Simulation summary

Y4GeBiSe2 in P2/m, phosphorus atom occupying a bismuth lattice site, 1 of 4 replaced; DFT-LDA (remark: doubtful: it includes the strain energy of another functional's geometry); energy of substitution -1.8 eV
Ga2SiTe in I-42d, germanium atom occupying a silicon lattice site, 1 of 8 replaced; DFT (r2SCAN); energy of substitution -0.2 eV
Ti3Ga in Pm-3n, Ge substituting for Ga, 1 in 8; PET-OMat-S (machine-learned potential); energy of substitution -0.3 eV
LiScI4 in C2/m, sulfur atom occupying an iodine lattice site (next to 1 Li and 2 Sc), 1 of 24 replaced; rVV10; energy of substitution 1.1 eV